Calculated properties

r2SCAN gives W4Cr5 (space group I4/mmm) a plasma frequency of 3.28 eV, a √⟨v_F²⟩ of 4.58 ×10⁵ m/s, a ρ_0 × λ of 22.9 ×10⁻¹⁶ Ω m², a minimum plasma energy ħω_p of 3.12 eV, a largest principal plasma frequency of 3.56 eV and a ρ_0λ along the best axis of 20.5 ×10⁻¹⁶ Ω m². r2SCAN predicts that BiPbAg₂F₈ (space group P1̄, no. 2) has a plasma frequency of 0.73 eV, a √⟨v_F²⟩ of 0.71 ×10⁵ m/s, a ρ_0 × λ of 69.2 ×10⁻¹⁶ Ω m², a minimum plasma energy ħω_p of 0.45 eV, a largest principal plasma frequency of 0.92 eV and a ρ_0λ along the best axis of 44.8 ×10⁻¹⁶ Ω m². r2SCAN+rVV10 predicts that Y₄LaAs₅ (space group C2/m, no. 12) has a plasma frequency of 1.51 eV, a √⟨v_F²⟩ of 5.47 ×10⁵ m/s and a ρ_0 × λ of 121 ×10⁻¹⁶ Ω m². r2SCAN predicts that Ca2MnIr3Ge4 (space group P-4m2) has a plasma frequency of 3.03 eV, a √⟨v_F²⟩ of 3.36 ×10⁵ m/s, a ρ_0 × λ of 19.9 ×10⁻¹⁶ Ω m², a minimum plasma energy ħω_p of 1.87 eV, a largest principal plasma frequency of 3.46 eV and a ρ_0λ along the best axis of 15.3 ×10⁻¹⁶ Ω m². r2SCAN predicts that In₄Rh₂LaBa (space group Amm2, no. 38) has a plasma frequency of 3.35 eV, a √⟨v_F²⟩ of 5.29 ×10⁵ m/s, a ρ_0 × λ of 24.8 ×10⁻¹⁶ Ω m², a minimum plasma energy ħω_p of 3.20 eV, a largest principal plasma frequency of 3.56 eV and a ρ_0λ along the best axis of 21.4 ×10⁻¹⁶ Ω m². r2SCAN predicts that Cu₁₁Sr (space group I4₁/amd, no. 141) has a plasma frequency of 5.11 eV, a √⟨v_F²⟩ of 6.55 ×10⁵ m/s, a ρ_0 × λ of 13.1 ×10⁻¹⁶ Ω m², a minimum plasma energy ħω_p of 4.75 eV, a largest principal plasma frequency of 5.76 eV and a ρ_0λ along the best axis of 10.5 ×10⁻¹⁶ Ω m². r2SCAN predicts that Hf₆ON (space group P3̄1c, no. 163) has a plasma frequency of 1.99 eV, a √⟨v_F²⟩ of 2.02 ×10⁵ m/s, a ρ_0 × λ of 27.7 ×10⁻¹⁶ Ω m², a minimum plasma energy ħω_p of 1.77 eV, a largest principal plasma frequency of 2.38 eV and a ρ_0λ along the best axis of 21.5 ×10⁻¹⁶ Ω m². r2SCAN gives Mo₁₃Ta₃ (space group Amm2, no. 38) a plasma frequency of 6.50 eV, a √⟨v_F²⟩ of 7.52 ×10⁵ m/s, a ρ_0 × λ of 9.66 ×10⁻¹⁶ Ω m², a minimum plasma energy ħω_p of 6.45 eV, a largest principal plasma frequency of 6.54 eV and a ρ_0λ along the best axis of 9.52 ×10⁻¹⁶ Ω m².